Crystal & Symmetry & System & Method & Remark & Result \\
\hline
the gas-phase reaction Ti(NMe2)3(OMe) → TiH(NMe2)3 + HCHO & - & - & transition-state theory on ωB97M-V//PBE0-D3(BJ) & not checked against measurements & base-10 logarithm of the high-pressure limiting rate constant (in s⁻¹) at 200 °C -14.9; base-10 logarithm of the high-pressure limiting rate constant (in s⁻¹) at 300 °C -10.1; base-10 logarithm of the high-pressure limiting rate constant (in s⁻¹) at 400 °C -6.7 \\
α-Al2O3 & R-3c & Si on O's site & r²SCAN & - & N_unpaired (q = -2) 0.0; Si local moment for q = +3 (PAW sphere) 0.27 Bohr magnetons; Si local moment for q = +1 (PAW sphere) 0.26 Bohr magnetons; Si local moment for q = -1 (PAW sphere) 0.26 Bohr magnetons \\
Ir(111)-(2×2) with 0.25 ML of O in fcc sites & - & N atom (bonded to 2 C and Ti, and to Ir of the surface; one of 2 alike) of intact adsorbed Ti(NMe2)4, coverage 0.98 per nm² & r2SCAN ΔSCF on r2SCAN+rVV10 geometries & not checked against measurements; partly dissociated, with a bond stretched by over 18% & N 1s binding energy shift with respect to N bound to 2 C and one Ti in gas-phase TDMAT (work function of the adsorbate-free surface added) 0.56 eV; initial-state part of the N 1s shift (relative to N bonded to 2 C and Ti in gaseous Ti(NMe2)4, after adding the adsorbate-free surface's work function) 2.96 eV; final-state (screening) part of the N 1s shift (relative to N bonded to 2 C and Ti in gaseous Ti(NMe2)4, after adding the adsorbate-free surface's work function) -2.40 eV \\
amorphous In-Ga-Zn-O (In:Ga:Zn = 5:1:3) & - & O atom (bonded to 4 In; 3.16 Å from the defect) at an O vacancy holding one H (charge +1; as H on metal; the missing O was bonded to 3 In and 1 Zn; nearest metals In at 2.0 Å, In at 2.2 Å, Zn at 2.2 Å, In at 2.7 Å and In at 3.5 Å) & LAK on r2SCAN geometries & such values missed their lab check; a learned potential made the glass; the sign means little, as η is near 1 & electric quadrupole coupling constant C_Q of the O-17 nucleus -1.26 MHz \\
rutile-type TiO2 with 2 substitutional Ga on the Ti sublattice and 1 vacancy on the O sublattice per 8-formula-unit cell & - & lowest arrangement found, (110) film clamped to the lattice of MoO2, space group P1 & r2SCAN+rVV10 & not checked against measurements; for one orientation of the dopants & average length of the bonds to gallium 1.894 angstrom; minimum bond length around Ga 1.798 angstrom; Ga-site ECoN 4.6; max. Ga displacement from ideal site 0.38 angstrom; average length of the bonds to titanium 1.908 angstrom; minimum bond length around Ti 1.727 angstrom \\
the reaction SiBr* → Br* + Si* on Si-terminated tetragonal MoSi2(112) & - & - & rev-vdW-DF2 & not checked against measurements; the surface itself rearranges & ΔrE for separately adsorbed species -0.58 eV \\
single substitutional Al impurity in the surface plane of Mo(111) & - & - & r2SCAN+rVV10 on rescaled rev-vdW-DF2 geometries & the same calculation in rev-vdW-DF2 missed its lab check on pure metals & Al_Mo defect formation energy with chemical potentials from solid Al and solid Mo -1.36 eV; segregation energy E_seg with respect to the same type of site at a depth of 5.2 Å (negative if this site is favoured) -1.25 eV \\
reduced-density amorphous InGaZnO4 (ρ = 5.53 g cm⁻³) & - & O atom (bonded to 1 In, 1 Ga and 2 Zn; 3.01 Å from the defect) at an O vacancy (charge 0; the missing O was bonded to 2 In, 1 Ga and 1 Zn; nearest metals Ga at 1.4 Å, Zn at 1.6 Å, In at 2.5 Å, In at 2.9 Å and Ga at 3.1 Å) & r²SCAN & such values missed their lab check; a learned potential made the glass & electric quadrupole coupling constant C_Q of the O-17 nucleus -1.99 MHz; quadrupolar asymmetry parameter ηQ 0.84 \\
NH on F/Rh(111) at an F precoverage of 13.9 atoms/nm² & - & 1.01 nm² cell & rev-vdW-DF2 & - & q_Bader(ads) -0.30 e; adsorption-induced work function shift Δφ -0.57 eV; wavenumber of the stiffest harmonic adsorbate mode 3271 cm⁻¹ \\
anatase TiO2 & - & (001) film at +1% biaxial strain, space group I41/amd, the ideal anatase cell's axes a ≤ b & GGA-PBEsol & not checked against measurements & lattice parameter along the a axis 3.807 angstrom; b-axis length 3.807 angstrom; c 9.413 angstrom; volume per f.u. 34.11 Å³ \\
clean (0001) surface of ruthenium & - & (1-ethyl-1,4-cyclohexadiene)(ethylbenzene)ruthenium adsorbed on a full inhibitor layer of aniline (bound by aniline → C6H6N* + ½ H2; 1.9 per nm²), 1.57 nm² cell, gas at 10 Pa & transition-state theory on r2SCAN+rVV10 & not checked against measurements; with estimated vibrations & log10 of the equilibrium site occupancy (fraction of sites) by the intact molecule at 250 °C, neglecting reactions -4.9 \\
bare TiN(100) surface & - & bis(tert-butylimido)bis(dimethylamido)molybdenum adsorbed on a full inhibitor layer of pyridine (bound by pyridine → C5H4N* + ½ H2; 4.5 per nm²), less one molecule per cell,, 1.78 nm² cell, gas at 10 Pa & transition-state theory on r2SCAN+rVV10 & not checked against measurements; with estimated vibrations & log10 of the equilibrium site occupancy (fraction of sites) by the intact molecule at 250 °C, neglecting reactions -9.6 \\
a-HfO2 with a surface OH coverage of 6.7 per nm² & - & bis(dimethylamino)dimethylsilane adsorbed, 1.19 nm² cell & transition-state theory on HSE06-D3(BJ)//r2SCAN+rVV10 & not checked against measurements; one patch of a glass that a learned potential made & Arrhenius activation energy of molecular desorption at 250 °C 1.22 eV; base-10 logarithm of the rate constant for desorption of the intact molecule in s⁻¹ at 150 °C 5.3; base-10 logarithm of the rate constant for desorption of the intact molecule in s⁻¹ at 250 °C 8.1; base-10 logarithm of the rate constant for desorption of the intact molecule in s⁻¹ at 350 °C 10.0; base-10 logarithm of the rate constant for desorption of the intact molecule in s⁻¹ at 450 °C 11.3 \\
Na2Si2O5 glass & - & reaction Na-O + H2O → Na-OH + H-O of one molecule with one Na-O bond, lowest found in a search over such bonds & r2SCAN+rVV10 & this method missed its lab check on reaction energies; a learned potential made the glass; the search is unsure in glasses with a metal; the product is barely a minimum & energy of reaction from the separated gas molecule and glass, negative when energetically favored -1.05 eV \\
amorphous In-Ga-Zn oxide (In:Ga:Zn = 2:1:1) & - & O atom (bonded to 1 In, 1 Ga and 2 Zn; 3.88 Å from the defect) at an O vacancy (charge 0; the missing O was bonded to 4 In; nearest metals In at 1.9 Å, In at 2.2 Å, In at 2.6 Å, In at 2.7 Å and Zn at 3.2 Å) & LAK on r2SCAN geometries & such values missed their lab check; a learned potential made the glass; the sign means little, as η is near 1 & electric quadrupole coupling constant C_Q of the O-17 nucleus -2.84 MHz \\
the gas-phase dissociation InHCl → InH + Cl & - & - & PBE0-D3(BJ)//ωB97X-D3(BJ) & not checked against measurements & bond dissociation energy at 0 K 2.78 eV \\
aqueous-phase oxidation of GeH2(SiH3)-SiH3 (a cluster representing SiGe) at the Ge-Si bond by the ClO⁻ ion & - & 3 further explicit waters, etchant at 1 mol/L, one-step oxidation & PBE0-D3(BJ)/SMD//B3LYP-D4 & this method missed its lab check; the change with temperature is unreliable; ωB97M-V's barriers for Ge and SiGe are far above those from measured etch rates & log10(k_Eyring/s⁻¹) per bond at 80 °C with 1 mol/L etchant 3.9 \\
the gas-phase dissociation CF3CH2OCF2CHF2⁺ → CF3CH2OCF2⁺ + CHF2 & - & parent molecule: 1,1,2,2-tetrafluoroethyl 2,2,2-trifluoroethyl ether & ωB97M-V//ωB97X-D3(BJ) & not checked against measurements & ΔE_diss(0 K) 0.50 eV \\
p(2×2) asymmetric-dimer reconstruction of clean Ge(100) & - & surface Ge atom (bonded to 3 Ge, and to Cl of the adsorbate; 0.5 Å below the adsorbate-free surface's top heavy atom) beside reacted SiH2Cl2 (split into ClH2Si (on Ge) and Cl (on Ge)), coverage 0.78 per nm² & r2SCAN on r2SCAN+rVV10 geometries & other products may be lower & ground-state Bader charge of Ge 0.43 e; Ge Bader charge (core-hole state, incl. hole charge) 0.18 e \\
S adatom on freestanding monolayer 1T-ZrS2 & - & - & HSE & the defect holds the carrier little better than the perfect sheet does; one charge is never the lowest in HSE06 (negative U); such values missed their lab check & charge-state transition level (0/+1) referenced to the VBM 0.13 eV; charge-state transition level (0/+1) under the CBM 1.93 eV; (+1/0) transition level referenced to vacuum -6.98 eV \\
CpH adsorbed on Si-terminated NbSi2(10-12) & - & - & rev-vdW-DF2 & this method missed its lab check & surface binding energy of the adsorbate, Eb (negative if bound) -1.39 eV; formation energy with CH4(g) and H2(g) as reference states 4.61 eV \\
Ge4Se3S & P-1, No. 2 & boron substitutional on sulfur, an ordered alloy & r2SCAN+rVV10 & - & nearest-neighbour B–Ge distance, charge state -3 2.08 angstrom; off-center distance of the B dopant, charge state -3 0.21 angstrom \\
elementary step MoO2Br2* → MoO2Br* + Br* on β-Mo2N(001) (Mo/N termination) & - & - & harmonic transition-state theory on RPBE//rev-vdW-DF2 & it probably has a faster way to split & log10(kf/s⁻¹) at 200 °C 10.6; log10(kf/s⁻¹) at 300 °C 11.0; log10(kf/s⁻¹) at 400 °C 11.2; log10 of the reverse reaction rate per site in s⁻¹ at unit coverages and 300 °C 11.3; log10 of the reaction probability per gas-surface collision at 300 °C 0.0 \\
the gas-phase reaction MoCl5(OMe) → MoCl5 + OMe & - & - & a collision-limit estimate on PBE0-D3(BJ) & not checked against measurements & log10 of the upper-bound first-order rate constant (s⁻¹) in the high-pressure limit at 200 °C -0.4; log10 of the upper-bound first-order rate constant (s⁻¹) in the high-pressure limit at 300 °C 3.0; log10 of the upper-bound first-order rate constant (s⁻¹) in the high-pressure limit at 400 °C 5.3 \\